First-principles data

compound & space group & case & method & remark & plasma energy from the DMFT conductivity integrated up to 0.5 eV [eV] \\
\hline
FeO₆PdPtTi & No. 66 & double counting: following, bands: pbesol, kelvin: 600, wavelength: 633 & PBEsol+DMFT at 600 K with no U on the anions, paramagnetic, from the conductivity under 0.5 eV & as a metal, which may be false & 0.75 \\